Computed values

amorphous In-Ga-Zn oxide (In:Ga:Zn = 1:1:2), O atom (bonded to 2 In and 1 Zn; 3.00 Å from the defect) at an O vacancy holding one H (charge -1; as H on metal; the missing O was bonded to 1 In and 2 Zn; nearest metals Zn at 1.6 Å, Zn at 1.9 Å, In at 2.0 Å, Zn at 3.0 Å and Zn at 3.1 Å) | DFT (r2SCAN) (remark: such values missed their lab check; a learned potential made the glass; it may ionize in a larger cell; metals trap two of the electrons, and in HSE06 such forms are almost never as stable as charge +1) | quadrupole coupling C_Q of ¹⁷O 4.91 MHz | field-gradient asymmetry η 0.26
InGaZnO4 (amorphous), O atom (bonded to 2 In, 1 Ga and 1 Zn; 3.17 Å from the defect) at an O vacancy holding one H (charge -1; as H on metal; the missing O was bonded to 1 In, 1 Ga and 1 Zn; nearest metals In at 1.9 Å, Ga at 2.1 Å, Zn at 2.1 Å, Ga at 2.8 Å and Ga at 3.2 Å) | HSE06 on r2SCAN geometries (remark: such values missed their lab check; a learned potential made the glass; it may ionize in a larger cell; metals trap two of the electrons, and in HSE06 such forms are almost never as stable as charge +1) | quadrupole coupling C_Q of ¹⁷O -2.06 MHz
In-Ga-Zn oxide (amorphous, 4:1:1 metal atomic ratio), O atom (bonded to 2 In and 1 Ga; 3.73 Å from the defect) at interstitial H (charge +1; as a hydroxyl; nearest metals In at 2.7 Å, In at 2.8 Å, In at 2.9 Å, In at 3.0 Å and In at 3.1 Å) | HSE06 on r2SCAN geometries (remark: such values missed their lab check; a learned potential made the glass; includes a lasting rearrangement of the glass) | quadrupole coupling C_Q of ¹⁷O 5.46 MHz
amorphous In-Ga oxide (In:Ga = 1:1), O atom (of a hydroxyl; neighbours Ga at 1.88 Å (which has 4 O), Ga at 1.96 Å (6 O); H at 1.002 Å; 1.0 Å from the defect) at interstitial H (charge -1; as a hydroxyl; nearest metals Ga at 2.4 Å, Ga at 2.4 Å, Ga at 2.6 Å, In at 2.9 Å and In at 3.1 Å) | HSE06 on r2SCAN geometries (remark: such values missed their lab check; a learned potential made the glass; it may ionize in a larger cell; metals trap two of the electrons, and in HSE06 such forms are almost never as stable as charge +1; includes a lasting rearrangement of the glass) | quadrupole coupling C_Q of ¹⁷O 5.30 MHz | field-gradient asymmetry η 0.56